Computed values

HSE06 hybrid DFT run on SrZrTeO6 (P312, trigonal), neutral Li_i, 27-atom host supercell finished: theoretical largest Eg near the Fermi energy = 4.041 eV, theoretical highest occupied to lowest unoccupied eigenvalue gap = 0.000 eV
DFT (PBEsol) run on Sc3MgO (Pm-3m) finished: incompressibility = 91 GPa
vdW-DF-cx run on HfCrP (Pnma, orthorhombic), (001) surface plane, 11.2 Å thick film finished: net magnetic moment μ = 0.08 μB per atom
r2SCAN meta-GGA run on ordered In2Te0.5S0.5 (C2/m, monoclinic) finished: theoretical energy band gap = 0.00 eV